Computed values

crystal & system & functional & remark & result \\
\hline
amorphous ternary oxide containing gallium and zinc in a mole ratio of 1 to 5 & Zn atom (bonded to 5 O; 3.25 Å from the defect) at interstitial H (charge -1; as H on metal; nearest metals Zn at 1.7 Å, Zn at 1.8 Å, Zn at 2.9 Å, Zn at 3.0 Å and Ga at 3.1 Å) & r2SCAN meta-GGA & such values missed their lab check; a learned potential made the glass; usually not the lowest form at this charge & quadrupole coupling C_Q of ⁶⁷Zn 20.2 MHz; field-gradient asymmetry η 0.62 \\
amorphous ternary oxide containing indium and zinc in a mole ratio of 1 to 5 & Zn atom (bonded to 4 O at 1.93 to 2.00 Å), defect-free, quenched sample 3 & HSE06 on r²SCAN geometries & such values missed their lab check; a learned potential made the glass & quadrupole coupling C_Q of ⁶⁷Zn 10.2 MHz \\
amorphous ternary oxide containing gallium and zinc in a mole ratio of 1 to 2 & Zn atom (bonded to 4 O; 3.18 Å from the defect) at interstitial H (charge +1; as a hydroxyl; nearest metals Zn at 2.3 Å, Zn at 2.5 Å, Ga at 2.6 Å, Zn at 2.8 Å and Ga at 2.9 Å) & LAK on r²SCAN geometries & such values missed their lab check; a learned potential made the glass; includes a lasting rearrangement of the glass & quadrupole coupling C_Q of ⁶⁷Zn 23.8 MHz \\
amorphous ternary oxide containing indium and zinc in a mole ratio of 1 to 2 & Zn atom (neighbours O at 1.95, 1.98 and 2.04 Å; H at 1.67 Å; nearest metal Zn at 2.71 Å; 1.67 Å from the defect) at an O vacancy holding one H (charge -1; as H on metal; the missing O was bonded to 4 Zn; nearest metals Zn at 1.6 Å, Zn at 1.6 Å, Zn at 1.8 Å, Zn at 2.1 Å and Zn at 3.3 Å) & LAK on r²SCAN geometries & such values missed their lab check; a learned potential made the glass; it may ionize in a larger cell; metals trap two of the electrons, and in HSE06 such forms are almost never as stable as charge +1 & quadrupole coupling C_Q of ⁶⁷Zn 22.1 MHz; field-gradient asymmetry η 0.71 \\